Fe₁₁Si (space group Cmmm), under 9 GPa by PBEsol+DMFT => largest local d moment surviving at long times in the paramagnet 2.095 μB, largest instantaneous d-shell magnetic moment 2.471 μB
NbCo₄Ti₅ (space group P4/mmm) by HSE06 (remark: doubtful) => magnetic moment 0.34 Bohr magnetons per atom
Cs₂PbCl₅Br (space group I4mm) by LDA (remark: doubtful: it includes the strain energy of another functional's geometry) => ΔHf -1.51 eV atom⁻¹
Y₂Pt₃PdSn₂ (space group P3m1) by PBEsol => frequency of the lowest Γ-point optical mode (negative values denote imaginary frequencies) 58.99 cm⁻¹
Sn₃S₃Se₂Te (space group P3m1), +1.6% (0001) biaxial strain, out-of-plane dimension fixed by LDA (remark: doubtful: the average over energy may be far from the value at the Fermi level itself, and can even change the other way) => average DOS within approximately ±0.2 eV of the Fermi level 0.152 states/eV per atom
AlGaS₃ (space group Pmm2) by PBEsol => ΔHf -0.86 eV atom⁻¹
ordered Mg₀.₅Cd₀.₂₅Zn₀.₂₅Te (space group I-42m) by HSE06 => volume per atom 32.9 Å³ per atom
stannite Cu2CdSnS4 (space group I-42m), +1% uniaxial strain along [100] by MS0 => volume per atom 21.4 Å³ per atom
RuPd₄PtSi₃ (space group Amm2) by HSE06 => average DOS within approximately ±0.2 eV of the Fermi level 0.274 states/eV per atom
Sc₄RhAu₂Ga (space group R-3m), under 6 GPa by vdW-DF3-opt1 => average DOS within approximately ±0.2 eV of the Fermi level 0.649 states/eV per atom
MgY₃Sn₂ (space group P4/mmm) by r2SCAN+rVV10 (remark: doubtful: it includes the strain energy of another functional's geometry) => ΔHf -0.55 eV atom⁻¹
Hg3Zn4Te7 (space group R3m), R3m order with 29% unlike pairs by PET-OMat-S (machine-learned potential) => ΔHf -0.32 eV atom⁻¹
KCd2InS4 (space group I-42m) by HSE06 => calculated smallest valence-to-conduction band gap at the same k-point 2.322 eV
Ti₅Pt₄Au (space group P4/mmm) by PET-OMat-S (machine-learned potential) => C44 93.67 GPa, Poisson's ratio (Voigt–Reuss–Hill average) 0.309, longitudinal acoustic velocity (polycrystalline average) 4.616 km s⁻¹, shear sound speed (polycrystalline) 2.428 km s⁻¹, θD from the mean sound velocity 322.1 K
Al3BAs4 (space group R3m) by revTPSS => mh* (harmonic average over directions) 0.191 m_0
PtRh5Al6 (space group Cmmm) by r2SCAN => volume per atom 13.4 Å³ per atom
FePdSb (space group P4/nmm) by r2SCAN => volume per atom 17.1 Å³ per atom
Mg₂FeO₄ (space group Cmmm), up-up-down spin configuration by PBEsol => magnetic moment 0.09 Bohr magnetons per atom
ordered ZnS₀.₂₅Se₀.₇₅ (space group Pmc2₁) by HSE06 => ΔHf -0.88 eV atom⁻¹
NbMoS₄ (space group R3m), under 3 GPa by r2SCAN+D3(BJ) => a 3.225 Å, lattice parameter c 34.90 Å, crystallographic density Dx 5.025 g/cm³, mean nearest-neighbour distance 2.423 Å, minimum distance from S to its nearest neighbors 2.405 Å, first-shell S bond distance (max.) 2.443 Å
RuCo₂PdNi₄ (space group Pmmm) by PBEsol => ΔHf 0.10 eV atom⁻¹
TiZnIn (space group P63/mmc) by HSE12s => C33 205.7 GPa, C44 63.13 GPa, Poisson's ratio (Voigt–Reuss–Hill average) 0.262, longitudinal acoustic velocity (polycrystalline average) 5.049 km s⁻¹, shear sound speed (polycrystalline) 2.867 km s⁻¹, θD from the mean sound velocity 364.6 K
CsGeO6Br (space group P312), on the lattice of CsGeO6I by HSE06 => calculated Eg 3.16 eV
C₄H₄O₂ (space group P2₁), under 1.5 GPa by LDA (remark: doubtful) => mh* (harmonic average over directions) 2.584 m_0
Sn₂Si₂CGe₃ (space group Cmm2) by PET-OMAD-S (machine-learned potential) => ΔHf 0.28 eV atom⁻¹
PbRuO₃ (space group P2₁/m), under 2 GPa by r2SCAN+D3(BJ) => calculated Eg 0.43 eV
In₈N₄P₂SbAs (space group Cm) by PET-OMat-S (machine-learned potential) => ΔHf 0.13 eV atom⁻¹
ordered W₀.₂₅Mo₀.₇₅S₁.₅Se₀.₅ (space group Imm2) by HSE06 => calculated smallest valence-to-conduction band gap at the same k-point 1.482 eV
InGa6P7 (space group R3m) by MACE-MPA-0 (machine-learned potential) => ΔHf -0.39 eV atom⁻¹
B₄P₃As (space group I-42m), under uniaxial strain of -3% in the [001] direction, other dimensions fixed by PBEsol => frequency of the lowest Γ-point optical mode (negative values denote imaginary frequencies) 250.6 cm⁻¹
Ta2Nb2SiC2 (space group R3m), R3m order with 29% unlike pairs by PET-MAD-S 1.6 (machine-learned potential) => ΔHf -0.56 eV atom⁻¹
Al3BNP3 (space group Cm) by r2SCAN => volume per atom 15.6 Å³ per atom